We ran r2SCAN+rVV10 on ZnAl2S4 [No. 227] and found that its electron density-of-states effective mass is 0.89 m_e, its hole DOS mass is 5.62 m_e, its minimum CB to CB+1 separation ΔE_min around the CBM is 0.00 eV, its smallest principal value of the conduction-band effective mass tensor is 0.43 m_e, its m*_e along the heaviest axis is 0.43 m_e and its splitting between the spin-up and spin-down conduction band minima is 0.00 eV.

We ran r2SCAN on NH4LiZnBr4 [Pna21] and found that its electron density-of-states effective mass is 0.43 m_e, its hole DOS mass is 5.41 m_e, its minimum CB to CB+1 separation ΔE_min around the CBM is 0.70 eV, its smallest principal value of the conduction-band effective mass tensor is 0.43 m_e, its m*_e along the heaviest axis is 0.44 m_e and its splitting between the spin-up and spin-down conduction band minima is 0.00 eV.

When BaCa2MgCd5AsP5 [No. 8] is calculated with r2SCAN, the electron density-of-states effective mass is 0.16 m_e, the hole DOS mass is 0.84 m_e, the minimum CB to CB+1 separation ΔE_min around the CBM is 0.17 eV, the smallest principal value of the conduction-band effective mass tensor is 0.16 m_e, the m*_e along the heaviest axis is 0.20 m_e and the vertical energy gap from the conduction band edge to the next band up is 0.23 eV.

We ran r2SCAN+rVV10 on NaAgGaAlO4 [P2/m] and found that its electron density-of-states effective mass is 0.60 m_e, its hole DOS mass is 13.89 m_e, its minimum CB to CB+1 separation ΔE_min around the CBM is 1.12 eV, its smallest principal value of the conduction-band effective mass tensor is 0.48 m_e, its m*_e along the heaviest axis is 0.73 m_e and its splitting between the spin-up and spin-down conduction band minima is 0.00 eV.

When Ba3Sn2O5S2 [P4/mmm] is calculated with r2SCAN+rVV10, the electron density-of-states effective mass is 0.24 m_e, the hole DOS mass is 2.98 m_e, the minimum CB to CB+1 separation ΔE_min around the CBM is 0.68 eV, the smallest principal value of the conduction-band effective mass tensor is 0.19 m_e, the m*_e along the heaviest axis is 0.29 m_e and the splitting between the spin-up and spin-down conduction band minima is 0.00 eV.